DFT results

Sr2Ga3Ge (Pmm2) by HSE06 => theoretical bandgap energy 0.00 eV
Sr2CuO4 (I4/mmm), P = 8 GPa by optB86b-vdW => theoretical bandgap energy 0.00 eV